First-principles data

Hf₂ZrTiSe₈ (#3), 2D form, 1L
functional: r2SCAN+D3(BJ)
conduction band minimum below the vacuum level: 5.2 eV

Sc₂ZrPd (#123), neutral V_{Sc}, cell size N_atoms = 32
functional: vdW-DF3-opt2
electronic density of states near the Fermi level (within about 0.4 eV): 1.066 states/eV per atom

CoAsO₄ (#12), 2D form, layer count 2
functional: sX-LDA
conduction band minimum below the vacuum level: 5.1 eV

TaIr (#51), Pt_{Ir} (site 2 of 2), 1-in-12 replacement
functional: SevenNet-0 (machine-learned potential)
ΔE_sub: -0.1 eV

WNi2 (P6/mmm)
functional: AM05
electronic density of states near the Fermi level (within about 0.2 eV): 0.767 states/eV per atom
Fermi velocity averaged over the Fermi surface: 4.302 10⁵ m/s
G_Hill: 112.9 GPa
Young's modulus E in the Hill approximation: 298.8 GPa
c11: 477.8 GPa
c12: 224.9 GPa

Mg₃La₃Pd₂In(101̄0) slab (#189), t_film = 13.0 Å
functional: r2SCAN
E_surf: 1.0 J m-2

wurtzite BP (#186), neutral P_{B}, cell size N_atoms = 36
functional: AM05
theoretical max. energy gap near EF: 0.618 eV
theoretical HOMO-LUMO gap: 0.000 eV
measured: undoped BP (adamantine, F-43m): band gap = 2.0 eV (300 K)

Sc4CdZnO8 (F-43m), neutral O vacancy (next to 3 Sc and 1 Zn), 28-atom cell, from the pure elements
functional: LDA
remark: doubtful: it includes the strain energy of another functional's geometry
energy of formation: 6.2 eV

Na2Sb2SeS3 (Pm)
functional: HSE06
mass density: 4.007 g/cm³
mean nearest-neighbor separation: 2.655 Å
unit cell dimension a: 7.116 Å
b-axis lattice constant: 3.977 Å
cell parameter along the c axis: 7.197 Å
lattice parameter β (conventional cell): 109.1 deg

Mn₄InCo₇Si₄ (#38), middle pair
functional: r2SCAN+rVV10
remark: doubtful
energy change ΔE on forming the pair from isolated defects: -0.418 eV

PbSnTe2 (R-3m)
functional: r2SCAN
theoretical lowest direct band-gap energy E_dir: 0.574 eV

Ge₅Si₃C₆ (#1), neutral Si_{C} (site 4 of 6), supercell size: 28 atoms, reference: pure elements
functional: HSE06
remark: doubtful: it includes the strain energy of another functional's geometry
energy of formation: 1.5 eV

Pb₂Sn₂SeTe₃(101̄0) slab (#166), t_film = 6.4 Å
functional: HSE12
ionisation energy: 4.7 eV

B11 TiAg (#129), Na_{Ti}, 1-in-16 replacement
functional: HSE06
ΔE_sub: 2.8 eV

Ag₆Al, (101) surface slab, t_film ≈ 9 Å, surface ∥ parent {771}_cubic, outermost Ag → Au
functional: r2SCAN
work function: 4.3 eV

Cs₄BeP₂(101̄0) slab (#166), t_film = 5.2 Å
functional: HLE16
conduction band minimum below the vacuum level: 1.5 eV

Zr2PdS6 (P-1)
functional: PBEsol
formation enthalpy: -1.1 eV/atom

Zn₂InAl₃O₈ (#166), neutral V_{O} (next to 3 Al and 1 Zn), supercell size: 28 atoms, reference: pure elements
functional: HSE06
remark: doubtful: it includes the strain energy of another functional's geometry
energy of formation: 6.2 eV

HfTaSe₃Te (#156), I_{Te}, 1-in-4 replacement
functional: r2SCAN+rVV10+SOC
ΔE_sub: -0.7 eV

Cu2SiTe3 (Fdd2), (010) surface, 12.5 Å film
functional: HSE06
theoretical lowest direct band-gap energy E_dir: 0.882 eV

La₈Ir₃PdAu₄ (#166), neutral Pd_{Au} (site 1 of 2), cell size N_atoms = 32
functional: PBEsol
electronic density of states near the Fermi level (within about 0.4 eV): 0.541 states/eV per atom

Sr₂CaZn₃Sn₄ (#115), neutral V_{Sn} (site 1 of 3), supercell size: 30 atoms, reference: pure elements
functional: PBEsol
energy of formation: 1.0 eV

CuGa₂AsTe₂, (100) surface slab, slab thickness of about 10 Å, surface indexed in the ordered cell
functional: r2SCAN
remark: doubtful: the gap is so narrow that the bands may be crossed or inverted
theoretical lowest direct band-gap energy E_dir: 0.086 eV

Ca2Cu3 (P-3m1)
functional: LDA
electronic density of states near the Fermi level (within about 0.2 eV): 0.526 states/eV per atom